DFT results

At the DFT-PBEsol level, SrIrGe₂ (space group No. 166) ((0001) in-plane biaxial strain of +2.25%) shows a density of states within about 0.2 eV of the Fermi level of 0.693 states/eV per atom, a mean Fermi velocity of 3.958 10⁵ m/s, an energy relative to the unstrained cell of 13.91 meV/atom and a mean in-plane stress, positive in tension of 4.753 GPa.
At the LDA (VWN) level, LaNi₃Ag₂ (space group No. 65) (fixed LaNi₃Cu₂ cell) shows a density of states within about 0.2 eV of the Fermi level of 0.543 states/eV per atom.
According to r²SCAN+D3(BJ)-ATM, K2NiF4-type Sr₂VO₄ ((100) in-plane biaxial strain of +1.6%) has a density of states within about 0.2 eV of the Fermi level of 0.273 states/eV per atom, a spin polarisation near the Fermi level of 97.86 %, a largest spin moment on one atom of 0.855 μB, an energy relative to the unstrained cell of 5.778 meV/atom and a mean in-plane stress, positive in tension of 4.336 GPa.
According to DFT-HSE06, GeTe₃ (space group No. 123) (remark: doubtful) has a density of states within about 0.2 eV of the Fermi level of 0.316 states/eV per atom and a mean Fermi velocity of 12.30 10⁵ m/s.
According to rSCAN, L10 manganese aluminum has a density of states within about 0.2 eV of the Fermi level of 0.507 states/eV per atom, a mean Fermi velocity of 5.305 10⁵ m/s, a spin polarisation near the Fermi level of -45.01 % and a largest spin moment on one atom of 2.713 μB. When MnAl (τ, P4/mmm) is measured, the ordered moment is 1.94 μB (for Mn).
At the DFT-PBEsol level, TiW2Ir (space group P42/mmc) shows a density of states within about 0.2 eV of the Fermi level of 0.919 states/eV per atom, a shear modulus (Hill average) of 130.8 GPa, a Young's modulus (Hill average) of 340.9 GPa, an elastic constant C11 of 558.9 GPa, an elastic constant C12 of 156.1 GPa and an elastic constant C13 of 162.3 GPa.
At the WC level, Sr₂PtCu₃ (space group No. 166) shows a density of states within about 0.2 eV of the Fermi level of 0.517 states/eV per atom.
According to v2-sregTM, HfZrS₂Te₂ (space group No. 8) has a density of states within about 0.2 eV of the Fermi level of 0.090 states/eV per atom.
At the DFT-HSE06 level, MoNi (space group No. 51) shows a density of states within about 0.2 eV of the Fermi level of 0.614 states/eV per atom.
At the r²SCAN-L level, ScV2B6 (space group P6/mmm) shows a density of states within about 0.2 eV of the Fermi level of 0.322 states/eV per atom.
According to DFT-PBEsol, TiRu₂RhAl₂ (space group No. 99) has a density of states within about 0.2 eV of the Fermi level of 0.340 states/eV per atom, a shear modulus (Hill average) of 116.1 GPa, a Young's modulus (Hill average) of 296.5 GPa, an elastic constant C11 of 394.1 GPa, an elastic constant C12 of 133.2 GPa and an elastic constant C13 of 138.2 GPa.
According to SCAN, CoTeI (space group No. 59) (ε_[100] = +0.8%, uniaxial) has a density of states within about 0.2 eV of the Fermi level of 0.308 states/eV per atom.
According to AM05+SOC, TaAg₂Ga₃ (space group No. 99) (fixed TaAg₂Al₃ cell) (remark: doubtful) has a density of states within about 0.2 eV of the Fermi level of 0.444 states/eV per atom.
At the MS2 level, Ta₃Ir₅ (space group No. 38) shows a density of states within about 0.2 eV of the Fermi level of 0.539 states/eV per atom.
According to DFT-PBEsol, Hf₂AuCu (space group No. 123) has a density of states within about 0.2 eV of the Fermi level of 1.104 states/eV per atom, a mean Fermi velocity of 2.759 10⁵ m/s, a shear modulus (Hill average) of 23.70 GPa, a Young's modulus (Hill average) of 67.56 GPa, an elastic constant C11 of 161.2 GPa and an elastic constant C12 of 145.6 GPa.
According to DFT-r2SCAN, ZrAg₅Ga (space group No. 123) has a density of states within about 0.2 eV of the Fermi level of 0.729 states/eV per atom.
According to optB86b-vdW, Sn₂Cu (space group No. 15) has a density of states within about 0.2 eV of the Fermi level of 0.433 states/eV per atom.
According to AM05, ZrTiMo2N4 (space group Pmmm) has a density of states within about 0.2 eV of the Fermi level of 0.586 states/eV per atom.
According to DFT-r2SCAN, tin sesquiselenide (space group No. 166) (fixed Sn₂Te₃ cell) (remark: doubtful) has a density of states within about 0.2 eV of the Fermi level of 0.245 states/eV per atom.
At the DFT-r2SCAN level, RuRh2Al3 (space group P4/mmm) shows a density of states within about 0.2 eV of the Fermi level of 0.252 states/eV per atom.
At the TPSS level, TiHfCu2Ge4 (space group P4mm) shows a density of states within about 0.2 eV of the Fermi level of 0.442 states/eV per atom.
According to DFT-PBEsol, V₂AgPd₅ (space group No. 139) (fixed V₂NiPd₅ cell) has a density of states within about 0.2 eV of the Fermi level of 1.050 states/eV per atom, a spin polarisation near the Fermi level of 93.91 % and a largest spin moment on one atom of 1.621 μB.
At the DFT-PBEsol level, LiCu₂Ge (space group No. 225) (fixed LiAg₂Ge cell) shows a density of states within about 0.2 eV of the Fermi level of 0.278 states/eV per atom, a mean Fermi velocity of 9.085 10⁵ m/s, an elastic constant C11 of 31.22 GPa, an elastic constant C12 of 17.61 GPa and an elastic constant C44 of -25.52 GPa.
At the HSE06+D3(BJ) level, In₄SSe₃Te₂ (space group No. 160) shows a density of states within about 0.2 eV of the Fermi level of 0.101 states/eV per atom.